Simulation summary

Hg3STe2 in Cmc21
functional: PET-OMat-S+D3(BJ) (machine-learned potential)
G_VRH: 12.34 GPa
aggregate Young's modulus Y (VRH): 33.86 GPa
polycrystalline Poisson's ratio ν (Hill average): 0.373
vL (polycrystal): 2.802 km/s
vt (polycrystal): 1.262 km/s
θD^el: 133.8 K

Pd₂Ge₃ in Pnma
functional: SevenNet-0 (machine-learned potential)
remark: doubtful: it relaxed to a cell whose proportions differ from the given one's by over 8%
G_VRH: 19.90 GPa
aggregate Young's modulus Y (VRH): 55.80 GPa
polycrystalline Poisson's ratio ν (Hill average): 0.402

Ge8S3SeTe4 in Cm
functional: PET-OMat-S (machine-learned potential)
G_VRH: 14.68 GPa
aggregate Young's modulus Y (VRH): 37.40 GPa
polycrystalline Poisson's ratio ν (Hill average): 0.274

VAs4 in C2/c
functional: SevenNet-0 (machine-learned potential)
G_VRH: 20.45 GPa
aggregate Young's modulus Y (VRH): 56.11 GPa
highest phonon frequency at q = 0 for the cell used in the calculation: 263.9 cm⁻¹
polycrystalline Poisson's ratio ν (Hill average): 0.372
vL (polycrystal): 4.104 km/s
vt (polycrystal): 1.852 km/s

KHSe3 in P-1
functional: PET-OMat-S (machine-learned potential)
remark: doubtful: it relaxed to a cell whose proportions differ from the given one's by over 8%
G_VRH: 3.18 GPa
aggregate Young's modulus Y (VRH): 8.09 GPa
polycrystalline Poisson's ratio ν (Hill average): 0.272
vL (polycrystal): 1.835 km/s
vt (polycrystal): 1.026 km/s
θD^el: 108.9 K

MnFe₃Al₂B₄ in Cm
functional: SevenNet-l3i5 (machine-learned potential)
G_VRH: 93.98 GPa
aggregate Young's modulus Y (VRH): 244.6 GPa
highest phonon frequency at q = 0 for the cell used in the calculation: 742.5 cm⁻¹
alloy formation enthalpy from the Cmmm parent compounds Mn₂AlB₂ and Fe₂AlB₂: -4.885 meV per atom
polycrystalline Poisson's ratio ν (Hill average): 0.301
vL (polycrystal): 7.546 km/s

SrPdGa4 in Cmcm
functional: PET-OMat-S (machine-learned potential)
G_VRH: 26.03 GPa
aggregate Young's modulus Y (VRH): 67.30 GPa
highest phonon frequency at q = 0 for the cell used in the calculation: 210.9 cm⁻¹
polycrystalline Poisson's ratio ν (Hill average): 0.293
vL (polycrystal): 3.720 km/s
vt (polycrystal): 2.014 km/s

Nb3VAs4Te4 in C2
functional: PET-OMat-S (machine-learned potential)
G_VRH: 59.45 GPa
aggregate Young's modulus Y (VRH): 144.2 GPa
highest phonon frequency at q = 0 for the cell used in the calculation: 259.9 cm⁻¹
alloy formation enthalpy from the Immm parent compounds NbAsTe and VAsTe: 7.855 meV per atom
polycrystalline Poisson's ratio ν (Hill average): 0.213
vL (polycrystal): 4.619 km/s